Calculated properties

Crystal & Symmetry & Case & Method & Remark & Result \\
\hline
YZn2O6 & P-31m, No. 162 & constrained to the YMn2O6 lattice & DFT-r2SCAN & doubtful: the cells may be in different spin or electronic states, so their differences needn't come from the stated change & DOS within ~0.2 eV of E_F 1.186 states/eV per atom \\
omega-Ti & - & - & SCAN+rVV10 & - & DOS within ~0.2 eV of E_F 0.869 states/eV per atom; mean Fermi velocity ⟨v_F⟩ 2.182 10⁵ m/s \\